First-principles data

- CH2OH adsorbate on Rh(111) precovered with acetylacetonate (acac) at an areal density of 1.3 nm⁻², 1.57 nm² cell, acac: acetylacetonate: rev-vdW-DF2 smallest bond length between C of the adsorbate and Rh of the surface 2.07 Å, smallest bond length between O of the adsorbate and Rh of the surface 2.21 Å, C–H bond length in the adsorbate 1.10 Å, C–O bond length in the adsorbate 1.46 Å, O–H bond length in the adsorbate 0.98 Å